Calculated properties

Formula & Symmetry & System & Method & Remark & Result \\
\hline
NiSi2 & - & B step (close-packed, with a triangular microfacet) on the (111) surface, fluorite structure, unreconstructed, terrace ending in a whole Si-Ni-Si layer, one layer high, from the vicinal (110) surface with terraces 4.4 Å wide, lowest-energy edge termination in PBEsol at midway chemical potentials, whose least coordinated atom is Ni with 6 neighbours, stoichiometric & LDA on rescaled PBEsol geometries & the same calculation in r2SCAN+rVV10 missed its lab check & step formation energy E$_{step}$ per unit cell along the step 442 meV; step formation energy β per unit length 116.6 meV/Å \\
gaseous cyclo[C(CO)CHCHCHCH] & - & 10 Pa in 100 Pa of N2 & unimolecular rate theory on ωB97M-V//PBE0-D3(BJ) & this method missed its lab check on main-group rates; faster routes may be missing; spin-contaminated & log10 of an upper bound on the total one-step unimolecular decomposition rate in s⁻¹ at 100 °C -26.8; log10 of an upper bound on the total one-step unimolecular decomposition rate in s⁻¹ at 200 °C -17.3; log10 of an upper bound on the total one-step unimolecular decomposition rate in s⁻¹ at 300 °C -11.1; log10 of an upper bound on the total one-step unimolecular decomposition rate in s⁻¹ at 400 °C -6.7; temperature giving an upper bound of 0.01 s⁻¹ on the total first-order rate constant for one-step unimolecular decomposition 560 °C \\
Al$_2$O$_3$ & No. 167 & corundum-type structure, in compression along [0001], other stresses relaxed & DFT-r2SCAN & past the first instability in r2SCAN & energy increase ΔE over the unstrained state at 24% compressive strain 808.2 meV per atom; energy increase ΔE over the unstrained state at 26% compressive strain 961.9 meV per atom; energy increase ΔE over the unstrained state at 28% compressive strain 1133.3 meV per atom; energy increase ΔE over the unstrained state at 30% compressive strain 1324.9 meV per atom \\
gas-phase SeOF fragmenting into SeO and atomic fluorine & - & - & B2GP-PLYP-D3(BJ)//ωB97X-D3(BJ) & not checked against measurements & BDE at 0 K 3.29 eV \\
adsorbate-free Co (0001) facet & - & C atom (in C4H4S; bonded to H and 2 C, and to Co of the surface; C-C 1.43 to 1.45 Å, C-surface Co 2.30 Å) of reacted thiophene (rearranged), coverage 1.19 per nm² & PBEsol ΔSCF on r2SCAN+rVV10 geometries & its lab check passed, but had no case like this; other products may be lower & carbon 1s electron binding energy below the Fermi level after calibration against a single experimental peak 284.65 eV \\
GaInO$_4$Zn & No. 10 & ($\mathrm{Al_{Zn}}$ + $\mathrm{V_{Zn}}$) complex, Ga and Zn ordered in rows, charge -1 & DFT-r2SCAN & - & O Bader charge (one atom, 1.4 Å from the defect center) -1.35 e; O Bader charge (one atom, 1.5 Å from the defect center) -1.42 e; average Bader charge of 2 O atoms 2.7 Å from the defect center (lower-valued of 2 types at that distance) -1.44 e; O Bader charge averaged over 2 atoms of the type with the higher signed value among 2 types 2.7 Å from the defect center -1.27 e; average partial charge from Bader analysis of 4 gallium atoms 2.8 Å away from the defect center 1.92 e; O Bader charge (one atom, 3.3 Å from the defect center) -1.39 e \\
elementary reaction N$_2$H$_4$* + Br* → NH$_2$NH* + HBr* on ε-TaN(10-11) with N termination & - & - & optB88-vdW//rev-vdW-DF2 & the same calculation in rev-vdW-DF2 missed its lab check & transition-state energy relative to the separately adsorbed reactants 1.89 eV \\
In-Ga-O in the amorphous phase (In:Ga at. ratio 1:1) & - & O atom (bonded to 3 In at 2.06 to 2.19 Å), defect-free, quenched sample 1 & LAK on r2SCAN geometries & such values missed their lab check; a learned potential made the glass & ¹⁷O QCC (C_Q) 4.30 MHz \\
Sc-substituted wurtzite GaN (16.7% cation-site substitution) & - & (0001) film at +2% biaxial strain, one quasi-random Ga40Sc8N48 cell, lowest unconstrained path found for polarization reversal in 48 formula units & DFT (LDA) & not checked against measurements & transition-state energy for polarization switching, relative to the initial polar state 90.8 meV per formula unit \\
vacuum-separated ZrO$_2$ (001) slab containing 4 cation planes and constructed from the non-centrosymmetric orthorhombic structure (space group Pca2_1) & - & polar axis c, with 1 × (OH⁻ added on the positive face and H⁺ added on the negative face) per 27 Å² cell & r2SCAN+rVV10 & not checked against measurements; sensitive to the arrangement of H & E$_{vac}$ at the face with positive polarisation charge referenced to E$_{vac}$ at the face with negative polarisation charge -0.07 eV \\
gas-phase reaction SiEt(OMe)3 → SiEt(OMe)2 + OMe & - & - & ωB97M(2)//PBE0-D3(BJ) & not checked against measurements & reaction enthalpy for bond cleavage at 298 K 511.4 kJ mol⁻¹ \\
amorphous In-Ga-Zn oxide (In:Ga:Zn = 5:1:3) & - & O atom (bonded to 3 In; 1.51 Å from the defect) at interstitial H (charge -1; as a hydroxyl; nearest metals Zn at 2.4 Å, In at 2.6 Å, In at 2.7 Å, In at 2.7 Å and In at 2.8 Å) & DFT-r2SCAN & not checked against measurements; a learned potential made the glass; it may ionize in a larger cell; metals trap two of the electrons, and in HSE06 such forms are almost never as stable as charge +1; without the cell's charged background, about 0.2 eV higher per unit of positive charge; with the core hole its sign may differ & O 1s XPS binding energy shift (initial-state approximation) referenced to the mean of all O sites in the defect-free film -0.13 eV; initial-state contribution to the O 1s binding energy shift, referenced to the same atom with no defect present 0.40 eV \\
perovskite polymorph of SrHfO$_3$ & - & (001) film at +2% biaxial strain, space group Pnma & r2SCAN+rVV10 & not checked against measurements & average bond length d$_{av}$ of Sr 2.728 Å; minimum bond length around Sr 2.542 Å; effective co-ordination number of strontium 8.4; maximum deviation of strontium from its ideal crystallographic position 0.13 Å; average bond length d$_{av}$ of Hf 2.092 Å; minimum bond length around Hf 2.062 Å \\
bare Si(001)-2×1 surface with one Sb atom buried just below the reaction site & - & reaction AsH3(g) → AsH2* + H* (dissociative adsorption) at the two atoms of one dimer (bare Si and bare Si), 2.36 nm² cell & transition-state theory on rev-vdW-DF2//r2SCAN+rVV10 & r2SCAN+rVV10 missed its lab check on barriers; its electronic state is in doubt & log10 r (r in s⁻¹ per free site), from the gas phase at 1 Torr and 400 °C 3.4; log10 r (r in s⁻¹ per free site), from the gas phase at 1 Torr and 600 °C 3.2; log10 r (r in s⁻¹ per free site), from the gas phase at 1 Torr and 800 °C 3.2; log10 r (r in s⁻¹ per free site), from the gas phase at 1 Torr and 1000 °C 3.1; log10(k/s⁻¹) from the adsorbed state at 400 °C 8.3; log10(k/s⁻¹) from the adsorbed state at 600 °C 9.3 \\
amorphous In-Ga-Zn oxide (In:Ga:Zn = 2:1:2) & - & - & HISS & a learned potential made the glass; larger cells give narrower gaps & calculated band gap including tail states 3.23 eV \\
amorphous HfO$_2$ film surface carrying 6.7 fluorine atoms per nm² & - & etch step HBr(g) → Br (on 1 Hf) + H (on 1 O) (HBr splitting its H-Br bond, starting over Hf and O), 1.19 nm² cell & rev-vdW-DF2//r2SCAN+rVV10 & not checked against measurements; one patch of a glass that a learned potential made; the surface is metastable, as it has a lower form & initial-state adsorption energy E$_{ads}$ (negative values indicate binding) -0.47 eV; reaction energy referenced to the separated reactants -0.90 eV \\